{"compound": "Cu3Au-type MnNi3", "system": "+1.6% isotropic strain within the (001) plane", "method": "HSE", "net spin moment [μB per atom]": 1.47, "observed": "unstrained MnNi3 (Cu3Au type, Pm-3m): saturation moment per atom 1.1 μB (0 K, ordered)"}